Crystal; Space group; Case; Theory; Remark; Result
MgZn5S3Te3; Pm; substitutional copper impurity at the zinc site (CuZn) (site 2 of 5), 1 in 10; DFT-LDA; doubtful; theoretical largest energy gap near the Fermi level 0.619 eV
rhombohedral BiFeO3; R3c; substitutional tin impurity at the bismuth site (SnBi), 1 in 6; SCAN; doubtful; "total spin magnetic moment of the cell 0.189 μB; maximum site-projected spin moment 3.971 μB"